First-principles data

- Ge2SeTe, sheet: rev-vdW-DF2 ionisation energy 4.5 eV
- W2Se3S, sheet, +4.8% biaxial strain in its plane: r²SCAN (remark: doubtful) ionisation energy 5.2 eV
- molybdenum(IV) selenide (MoSe2), ultrathin sheet: PBEsol ionisation energy 5.4 eV
- SnPtS4, sheet: PBEsol ionisation energy 6.1 eV
- TaNbSe2S2I4, ultrathin sheet, in-plane uniaxial ε = +3%, ⊥ shortest lattice translation, other dimensions kept constant: LDA ionisation energy 5.3 eV
- lead sulphate (PbSO4), ultrathin sheet, lattice parameters set to SnSO4 values: revPBE ionisation energy 7.7 eV
- Sb2Te2Se, ultrathin sheet, +4% in-plane biaxial strain: PBE ionisation energy 5.1 eV
- zirconium disulphide (ZrS2), ultrathin sheet, uniaxial strain of +2% parallel to the shortest primitive vector: LDA ionisation energy 6.5 eV
- Hf2S3Se, sheet, +3% uniaxial strain in its plane, at right angles to a shortest lattice vector: RPBE ionisation energy 6.0 eV
- InGaTe2, sheet: PBE+D3 (remark: doubtful) ionisation energy 5.4 eV
- Sc2SeTe2, ultrathin sheet, uniaxially strained in-plane by +3%, normal to a shortest lattice vector: PBEsol ionisation energy 5.4 eV
- Ge2Bi2S5, ultrathin sheet: TPSS ionisation energy 5.9 eV
- WSeTe, sheet, +1% biaxial strain in its plane: PBE (remark: doubtful) ionisation energy 5.4 eV
- VReS4, ultrathin sheet: PBE ionisation energy 5.6 eV
- As2Se3, sheet, +0.8% uniaxial strain along a shortest lattice vector: HSE06@PBE ionisation energy 5.6 eV
- PtSe2, sheet, on the lattice of PtS2: r²SCAN ionisation energy 5.5 eV
- BiSbSe3, ultrathin sheet: PBE (remark: doubtful) ionisation energy 5.7 eV
- ZnSn3O4, sheet, on the lattice of CdSn3O4: r²SCAN (remark: doubtful) ionisation energy 5.4 eV
- W2Mo2S5Se3, ultrathin sheet: optB88-vdW (remark: doubtful) ionisation energy 5.4 eV
- Mo2SSe3, ultrathin sheet, uniaxially strained in-plane by +2%, normal to a shortest lattice vector: r²SCAN (remark: doubtful) ionisation energy 5.5 eV
- CdZnCl4, ultrathin sheet: PBE ionisation energy 7.9 eV
- BiTeCl, sheet: HSE06+D3(BJ) (remark: doubtful) ionisation energy 6.4 eV
- WMoO6, ultrathin sheet: HSE06@PBE (remark: doubtful) ionisation energy 9.9 eV
- Sc2Ge2Se5, sheet, +1% biaxial strain in its plane: PBE ionisation energy 5.8 eV